Calculated properties

monoclinic Ti10CuSb5 (C2), V_Sb⁰ (next to 10 Ti), supercell of 32 atoms / DFT-r2SCAN / density of states within about 0.4 eV of the Fermi level 0.921 states/eV per atom
monoclinic Sn2Si4C3Ge3 (Pm) / DFT-PBEsol (remark: doubtful) / density of states within about 0.4 eV of the Fermi level 0.268 states/eV per atom